Simulation summary

wet-etch reaction in which aqueous F⁻ breaks the Si-Si bond of silicon modeled as a Si(OH)F2-SiH3 cluster, explicit solvation by 3 further H2O, 1 mol dm⁻³ etchant, by an associative mechanism
functional: ωB97M-V/SMD//B3LYP-D4
remark: this method missed its lab check; in ωB97M-V/SMD it lies below a neighboring minimum, so is no barrier from that side
first transition-state free energy referenced to the reactants at infinite separation (silicon–fluorine bond formation, 25 °C): 11.9 kJ/mol

the gas-phase oxidative addition Co(CH2CHCH2)(CO)2 + SiH2Cl2 → Co(CH2CHCH2)(SiH2Cl)Cl(CO)2
functional: transition-state theory with Eckart tunneling on PBE0-D3(BJ)//ωB97X-D3(BJ)
remark: the same calculation in ωB97M-V missed its lab check on rates; may be far slower at low pressure
decadic logarithm of the reaction rate constant in cm³ per molecule per second at 100 °C in the high-pressure limit: -23.1
decadic logarithm of the reaction rate constant in cm³ per molecule per second at 200 °C in the high-pressure limit: -21.6
decadic logarithm of the reaction rate constant in cm³ per molecule per second at 300 °C in the high-pressure limit: -20.5
decadic logarithm of the reaction rate constant in cm³ per molecule per second at 400 °C in the high-pressure limit: -19.8

dissociation of adsorbed Si3H8 into adsorbed SiH3SiH2SiH2 and an adsorbed H atom on Si-terminated MnP-type RhSi(011) (axes b < a < c)
functional: RPBE//rev-vdW-DF2
remark: not checked against measurements
energy of reaction with all species adsorbed separately: -1.07 eV

•N≡Ga3 center near the interface of Al2O3 on GaN(0001), 1.1 Å into the GaN from interface 2, the N face, (000-1), of GaN against Al2O3, total charge 0, reaction: N-H + H′2 → N-H′ + HH′
functional: r²SCAN
remark: one path at one site in one model; not checked against measurements
activation barrier in the forward direction: 1.86 eV
backward barrier: 1.86 eV
ΔE = E_final − E_initial: 0.00 eV

Bi2LaLi (space group P4/nmm, tetragonal), r2SCAN-optimized geometry
functional: r2SCAN+SOC + Boltzmann transport with a constant mean free path
remark: the same calculation in r2SCAN missed its lab check; without dispersion, so weakly bound layers or chains may lie too far apart; so anisotropic that a polycrystal's value can lie far from the mean
Hall carrier density at 295 K from the absolute value of the average Hall coefficient: 0.0794 ×10²² cm⁻³
Hall mobility per nm of mean free path at 295 K: 16.3 cm² V⁻¹ s⁻¹

amorphous Al2O3 surface bearing 7.2 OH groups per nm², reaction Mo(cht)(CO)3 → Mo(cht)(CO)2* + CO (Mo(cht)(CO)3 = tricarbonyl(cycloheptatriene)molybdenum) at a full inhibitor layer of aniline (bound by aniline + OH* → C6H6N* + H2O; 4.5 per nm²), less one molecule per cell,, A = 1.11 nm², P = 10 Pa
functional: transition-state theory on r2SCAN+rVV10
remark: not checked against measurements; from a constrained structure, not a true saddle; one patch of a glass that a learned potential made; the slab has a lower form; with estimated vibrations
lg(A/s⁻¹) for the forward reaction of the adsorbed reactant, T = 250 °C: 11.8
log10 of the rate constant from the adsorbed state in s⁻¹ at 250 °C: -32.9

t-phase (P42/nmc) Hf0.5Zr0.5O2 with La and Gd dopants on 3.12% and 3.12% of the cation sites and compensating vacancies on 1.56% of the O sublattice, no applied stress, one SQS realization with cell contents Hf15Zr15LaGdO63
functional: r2SCAN+rVV10
remark: the tetragonal cell is distorted, and is tetragonal only on average; the cell is held, and may deform if free
Born effective charge Z* of La (average): 4.17 e
Born effective charge Z* of Hf (average): 5.25 e
Born effective charge Z* of Zr (average): 5.35 e
Born effective charge Z* of Gd (average): 4.07 e
Born effective charge Z* of O (average): -2.66 e

GaN, Sb_N, net spin moment: 2 μB for charge +2, 1 μB for charge +1
functional: DD-r2SCAN
remark: the spin is unsure; such values missed their lab check
FWHM at 0 K of the luminescence from electron capture by a centre of charge +2: 0.38 eV

amorphous Ga-Zn oxide (Ga:Zn = 1:5), Zn atom (bonded to 4 O at 1.92 to 2.02 Å), defect-free, quenched sample 2
functional: LAK on r2SCAN geometries
remark: such values missed their lab check; a learned potential made the glass
electric quadrupole interaction constant C_Q(⁶⁷Zn): 14.9 MHz

amorphous mixed oxide of indium, gallium and zinc in the atomic proportions 3:1:2, O atom (bonded to 2 In and 1 Zn at 1.92 to 2.15 Å), defect-free, melt-quenched sample 4
functional: LAK on r2SCAN geometries
remark: such values missed their lab check; a learned potential made the glass; the sign means little, as η is near 1
nuclear quadrupole coupling constant C_Q of ¹⁷O: -4.49 MHz

Si (space group Fd-3m, cubic), ordered Al-for-Si substitution (1 per 16 Si sites), Si15Al (F-43m), uncharged cell, pure shear stress on (111) along [11-2], other stresses zero
functional: r²SCAN
d(Si–Al) of the most stretched bond at shear strain γ = 38.5%: 2.516 Å
d(Si–Al) of the most stretched bond at shear strain γ = 42%: 2.526 Å

isolated Mo adatom on W(211)
functional: transition-state theory on RPBE with PBEsol's prefactor
remark: the same calculation in r2SCAN+rVV10 missed its lab check on barriers
hop frequency per pathway in the easiest direction at 25 °C: 1.1 s⁻¹
hop frequency per pathway in the easiest direction at 100 °C: 340 s⁻¹
hop frequency per pathway in the easiest direction at 250 °C: 240000 s⁻¹
hop frequency per pathway in the easiest direction at 400 °C: 9e+06 s⁻¹

ordered In0.75Al0.25As (space group P-43m, cubic), Hf_Al, chemically ordered alloy
functional: r2SCAN+rVV10
Bader charge of the Hf atom in charge state +1: 1.85 e

gas-phase reaction AlH → Al + H
functional: a collision-limit estimate on ωB97M-V//PBE0-D3(BJ)
remark: not checked against measurements
log10 of an upper bound on the high-pressure rate constant in s⁻¹ at 200 °C: -18.4
log10 of an upper bound on the high-pressure rate constant in s⁻¹ at 300 °C: -12.5
log10 of an upper bound on the high-pressure rate constant in s⁻¹ at 400 °C: -8.3

MgO, Li_Mg, global-minimum configuration found for each charge state
functional: HSE06
remark: the supercell may bias an open shell's anisotropy; a charge isn't stable at this strain; not checked against measurements
ΔEf at -2% biaxial strain in the (001) plane, lowest-energy defect orientation, q = +1, EF = E_VBM: 71 meV

GaNi2Sc (space group Fm-3m, cubic)
functional: TASK
remark: not checked against measurements
spin-summed Fermi surface area: 35.0 Å⁻²
average carrier speed at the Fermi level: 5.49 ×10⁵ m/s
Fermi-level DOS per atom: 0.541 states/(eV atom)

gas-phase reaction RuF3⁻ → RuF2 + F⁻
functional: ωB97M-V//ωB97X-D3(BJ)
remark: not checked against measurements
energy change on dissociation at 0 K: 2.85 eV

Al (space group Fm-3m, cubic), Ti on one Al site paired with F displaced from the center of a second, vacant Al site, 108-site supercell, pair separation 4.19 Å, lattice-site separation 2.82 Å, no common host neighbors, F coordinated by 3 Al
functional: PBEsol on rescaled r2SCAN geometries
remark: the same calculation in r2SCAN missed its lab check on indium's pairs in Cu and Ag; takes r2SCAN's k-mesh correction, which is too large for this functional; may include binding to the vacancy beside F; the interaction reaches far, so further shells and periodic images may matter
Eb (positive if bound): -0.165 eV

*CH2N → *HCN + *H on the Al/Co-terminated CoAl(110) facet
functional: r2SCAN+rVV10//rev-vdW-DF2
remark: the same calculation in rev-vdW-DF2 missed its lab check; the energy of spin polarization is rev-vdW-DF2's; the slab's lower magnetic state isn't used
intrinsic activation energy of the surface step, from the adsorbed reactant: 0.84 eV

O-site F in amorphous In-Zn mixed oxide ([In]:[Zn] = 1:3), where the host O atom was bonded to Zn at 1.93, 1.96 and 2.19 Å and to In at 2.17 Å
functional: HSE06 (relaxed in HSE06)
remark: a learned potential made the glass; not checked against measurements; one site in one model
(1+/1-) level's depth below the conduction band minimum: -0.90 eV

gas-phase reaction HF + cyclo[OSiH2OSiH2OSiH2] → HOSiH2OSiH2OSiH2F, second reactant: a molecular model of a siloxane ring of three Si; surface modeled: silica
functional: ωB97X-D3(BJ)
product H-F distance for the bond that was broken: 2.06 Å
product Mayer bond order for the broken hydrogen–fluorine bond: 0.03
length of the new hydrogen–oxygen bond in the reaction product: 0.97 Å
BO_Mayer(H–O) of the new bond in the product: 0.92
length of the new silicon–fluorine bond in the reaction product: 1.61 Å
BO_Mayer(Si–F) of the new bond in the product: 1.02

methylated a-SiO2 slab modeling SiOCH, bearing 2.8 Si-CH3 groups and 1.4 OH groups per nm², (tert-butylimido)tris(dimethylamido)tantalum adsorbed on a full inhibitor layer of (dimethylamino)trimethylsilane (bound by SiMe3(NMe2) + H* → SiC3H9* + C2H7N; 0.7 per nm²), A = 1.45 nm², P = 10 Pa
functional: transition-state theory on r2SCAN+rVV10
remark: not checked against measurements; one patch of a glass that a learned potential made; the slab may have a lower form; with estimated vibrations
log10 of the equilibrium fractional coverage by the intact molecule at 250 °C, ignoring reactions: -7.8

the gas-phase dissociative ionization e⁻ + TMDSO → CH3SiH(O)CH3⁺ (rearranged) + SiHMe2 + 2 e⁻, parent molecule: 1,1,3,3-tetramethyldisiloxane
functional: CCSD(T)//ωB97X-D3(BJ)
remark: not checked against measurements
minimum energy thermochemically required for the reaction at 0 K: 11.00 eV

GaP, (H_i + Cd_Ga) complex, charge 0, C3v symmetry, atom: the defect's H, with 1 P and 1 Cd as neighbours
functional: r²SCAN
P-H-Cd angle: 179 °